IrPtNiSi3 (Pmm2) by RPA@r2SCAN (remark: doubtful: it includes the strain energy of another functional's geometry) -> formation energy per atom -0.28 eV per atom
TlZnSbBr6 (P312) by HSE06 hybrid DFT -> formation energy per atom -0.87 eV per atom
NbCu3 (Fm-3m) by RPA@r2SCAN -> formation energy per atom 0.09 eV per atom
TiNi6Sb (P4/mmm) by TPSS (remark: doubtful: it includes the strain energy of another functional's geometry) -> formation energy per atom -0.33 eV per atom
InScN2 (P-3m1, trigonal) by RPA@r2SCAN (remark: doubtful: it includes the strain energy of another functional's geometry) -> formation energy per atom -0.92 eV per atom
Cu3AsS4 (Pm, monoclinic) by HSE06 hybrid DFT (remark: doubtful: it includes the strain energy of another functional's geometry) -> formation energy per atom -0.14 eV per atom; vs experiment: Cu3AsS4 (phase not stated): formation enthalpy = -172.2 kJ/mol (298 K, EMF)
IrCoCu2Al6 (P-3m1, trigonal), ordered, space group P-3m1, 0% unlike pairs by r2SCAN-L (remark: doubtful: it includes the strain energy of another functional's geometry) -> formation energy per atom -0.50 eV per atom
Ga4Al3Sb2As5 (Imm2, orthorhombic) by PET-OMAD-S (machine-learned potential) -> formation energy per atom -0.28 eV per atom
Bi2CF2 (P-3m1, trigonal) by DFT (PBEsol) -> formation energy per atom -0.60 eV per atom
SrPtCuGa2 (P4/nmm, tetragonal) by OFR2 (remark: doubtful: it includes the strain energy of another functional's geometry) -> formation energy per atom -0.62 eV per atom
Ni4Ag5Cu (P4/mmm) by MACE-MPA-0 (machine-learned potential) -> formation energy per atom 0.26 eV per atom
MnZrO3 (R3c, rhombohedral) by r2SCAN meta-GGA -> formation energy per atom -3.03 eV per atom
Pt2S3Te (C2/m, monoclinic) by rev-vdW-DF2 -> formation energy per atom -0.41 eV per atom
Sn3STe2 (Cm) by optB88-vdW -> formation energy per atom -0.39 eV per atom
Hg3CdSe2Te2 (R3m) by DFT (PBEsol) -> formation energy per atom -0.23 eV per atom
CuAl2S3I (Cm, monoclinic) by DFT (PBEsol) -> formation energy per atom -0.86 eV per atom